LDA gives Cs2MoCl4Br2 (I4/mmm, tetragonal) a DOS near EF (about ±0.2 eV) of 0.623 states/eV per atom, a spin polarization near the Fermi level of 99.92 % and a maximum site-projected spin moment of 1.529 μB. LDA predicts that Hf3Se4Te2 (C2/m, monoclinic) has a DOS near EF (about ±0.2 eV) of 0.136 states/eV per atom. GGA-PBEsol gives MgLa2Y (I-4m2) (remark: doubtful: the average over energy may be far from the value at the Fermi level itself, and can even change the other way) a DOS near EF (about ±0.2 eV) of 1.424 states/eV per atom. v2-sregTM predicts that Sn2Si3C3 (Pm) (+0.5% biaxial strain in the (100) plane) has a DOS near EF (about ±0.2 eV) of 0.185 states/eV per atom. OFR2 predicts that Pt2Mo-type MoNi2 (Immm, orthorhombic) has a DOS near EF (about ±0.2 eV) of 0.704 states/eV per atom and a mean magnitude of the group velocity on the Fermi surface of 3.857 10⁵ m/s. GGA-PBEsol gives YTiIr2Al (I-4m2, tetragonal) a DOS near EF (about ±0.2 eV) of 0.752 states/eV per atom, a Hill-averaged shear modulus GH of 27.76 GPa, a Young's modulus (Voigt–Reuss–Hill average) of 78.59 GPa, a C11 of 174.2 GPa, a C12 of 137.7 GPa and a C13 of 137.6 GPa. SCC-DFTB (tight binding) gives fcc Ag (+1.6% strain along the [111] axis, no transverse cell relaxation) a DOS near EF (about ±0.2 eV) of 0.342 states/eV per atom, a mean magnitude of the group velocity on the Fermi surface of 11.60 10⁵ m/s, a strain energy Es of 2.194 meV atom⁻¹ and a σ (uniaxial, tension positive) of 2.319 GPa. MS2 gives Ti6InSi (P-6m2, hexagonal) a DOS near EF (about ±0.2 eV) of 0.752 states/eV per atom. r2SCAN+SOC gives CaPtN (P42/mmc, tetragonal) (+1.5% (110) biaxial strain) a DOS near EF (about ±0.2 eV) of 0.289 states/eV per atom, a strain energy Es of 2.663 meV atom⁻¹ and an average in-plane stress (σxx + σyy)/2 (tensile > 0) of 1.659 GPa. GGA-PBEsol predicts that HfAl2Mn3 (P4/mmm, tetragonal) (remark: doubtful: it relaxed to a cell whose proportions differ from the given one's by over 8%) has a DOS near EF (about ±0.2 eV) of 0.864 states/eV per atom, a spin polarization near the Fermi level of -71.67 % and a maximum site-projected spin moment of 2.001 μB. vdW-DF predicts that CoCuPd8 (Cmmm, orthorhombic) (under 9 GPa) has a DOS near EF (about ±0.2 eV) of 1.518 states/eV per atom, a spin polarization near the Fermi level of -38.59 % and a maximum site-projected spin moment of 2.021 μB. GGA-PBEsol gives Ba2Zn2SiPb (P-6m2, hexagonal) a DOS near EF (about ±0.2 eV) of 0.367 states/eV per atom. optB88-vdW gives Pd2Al (C2/m) a DOS near EF (about ±0.2 eV) of 0.361 states/eV per atom. r²SCAN predicts that SrPdMg (P-6m2, hexagonal) has a DOS near EF (about ±0.2 eV) of 0.416 states/eV per atom, a mean magnitude of the group velocity on the Fermi surface of 6.806 10⁵ m/s, a ħω_p (directional average) of 4.784 eV, an in-plane Drude plasma frequency of 5.172 eV, a bare c-axis plasma frequency ωp,c of 3.893 eV and a direction-averaged ρλ of 17.05 10⁻¹⁶ Ω m². optB88-vdW gives YB2C2 (P4/mbm) (on the lattice of LaB2C2) a DOS near EF (about ±0.2 eV) of 0.212 states/eV per atom. GGA-PBEsol gives LaAu2ZnAl (I-4m2, tetragonal) a DOS near EF (about ±0.2 eV) of 0.662 states/eV per atom, a ħω_p (directional average) of 5.527 eV, an in-plane Drude plasma frequency of 5.914 eV, a bare c-axis plasma frequency ωp,c of 4.656 eV, a direction-averaged ρλ of 10.14 10⁻¹⁶ Ω m² and an in-plane ρ0 × λ (⊥ c) of 8.669 10⁻¹⁶ Ω m². LDA gives SrPdSb (P63/mmc, hexagonal) a DOS near EF (about ±0.2 eV) of 0.821 states/eV per atom. N12 predicts that Mg2Zn3Al (R-3m, rhombohedral) (under biaxial strain of +1.6% in the (0001) plane, other dimensions fixed) has a DOS near EF (about ±0.2 eV) of 0.330 states/eV per atom, a strain energy Es of 3.509 meV atom⁻¹ and an average in-plane stress (σxx + σyy)/2 (tensile > 0) of 2.400 GPa. MS2 gives La3Rh2In3 (P-62m) (on the lattice of Sc3Rh2In3) a DOS near EF (about ±0.2 eV) of 0.698 states/eV per atom. r²SCAN gives La2Ni3Si (P-6m2) a DOS near EF (about ±0.2 eV) of 0.659 states/eV per atom, a ħω_p (directional average) of 2.902 eV, an in-plane Drude plasma frequency of 3.186 eV, a bare c-axis plasma frequency ωp,c of 2.228 eV, a direction-averaged ρλ of 20.40 10⁻¹⁶ Ω m² and an in-plane ρ0 × λ (⊥ c) of 16.76 10⁻¹⁶ Ω m². LDA predicts that Au2AgNiIn2 (C2) (+1% biaxial strain in the (010) plane) has a DOS near EF (about ±0.2 eV) of 0.439 states/eV per atom. GGA-PBEsol gives ScZrRuCo (P4mm, tetragonal) (-1.2% (100) biaxial strain) a DOS near EF (about ±0.2 eV) of 0.422 states/eV per atom, a strain energy Es of 4.901 meV atom⁻¹ and an average in-plane stress (σxx + σyy)/2 (tensile > 0) of -4.072 GPa. HSE predicts that Ca2PtAu3 (R-3m, rhombohedral) has a DOS near EF (about ±0.2 eV) of 0.355 states/eV per atom. GGA-PBEsol predicts that Cd2Zr2Zn (I4/mmm, tetragonal) has a DOS near EF (about ±0.2 eV) of 0.686 states/eV per atom, a ħω_p (directional average) of 4.516 eV, an in-plane Drude plasma frequency of 5.185 eV, a bare c-axis plasma frequency ωp,c of 2.725 eV, a direction-averaged ρλ of 13.48 10⁻¹⁶ Ω m² and an in-plane ρ0 × λ (⊥ c) of 10.01 10⁻¹⁶ Ω m². r²SCAN predicts that Y2AgSn (Fm-3m, cubic) has a DOS near EF (about ±0.2 eV) of 0.858 states/eV per atom, a mean magnitude of the group velocity on the Fermi surface of 2.699 10⁵ m/s, a ħω_p (directional average) of 3.042 eV and a direction-averaged ρλ of 21.08 10⁻¹⁶ Ω m². HISS predicts that HfPd2Ag (P4/mmm, tetragonal) has a DOS near EF (about ±0.2 eV) of 0.507 states/eV per atom, a mean magnitude of the group velocity on the Fermi surface of 5.431 10⁵ m/s, a C11 of 223.4 GPa, a C12 of 81.51 GPa, a C13 of 144.5 GPa and a C33 of 197.6 GPa. GGA-PBEsol gives Ir2PdGa (P4/mmm, tetragonal) (lattice parameters set to Ir2NiGa values) a DOS near EF (about ±0.2 eV) of 0.643 states/eV per atom and a mean magnitude of the group velocity on the Fermi surface of 4.166 10⁵ m/s. GGA-PBEsol predicts that Y2ZrP3 (I4/mmm) has a DOS near EF (about ±0.2 eV) of 0.260 states/eV per atom, a Hill-averaged shear modulus GH of 72.25 GPa, a Young's modulus (Voigt–Reuss–Hill average) of 177.3 GPa, a C11 of 197.3 GPa, a C12 of 97.34 GPa and a C13 of 28.11 GPa. GGA-PBEsol gives Ca2Zn3Si (R-3m, rhombohedral) a DOS near EF (about ±0.2 eV) of 0.435 states/eV per atom, a Hill-averaged shear modulus GH of 39.92 GPa, a Young's modulus (Voigt–Reuss–Hill average) of 98.51 GPa, a C11 of 119.7 GPa, a C12 of 35.94 GPa and a C13 of 36.53 GPa. r²SCAN gives Ga5N2Sb3 (R3m, rhombohedral) a DOS near EF (about ±0.2 eV) of 0.162 states/eV per atom. vdW-DF2 gives CuPb2P3 (Imm2, orthorhombic) a DOS near EF (about ±0.2 eV) of 0.272 states/eV per atom. r²SCAN gives MgRhCu2 (P4/mmm, tetragonal) a DOS near EF (about ±0.2 eV) of 0.514 states/eV per atom, a mean magnitude of the group velocity on the Fermi surface of 4.727 10⁵ m/s, a ħω_p (directional average) of 5.590 eV, an in-plane Drude plasma frequency of 5.690 eV, a bare c-axis plasma frequency ωp,c of 5.385 eV and a direction-averaged ρλ of 9.336 10⁻¹⁶ Ω m².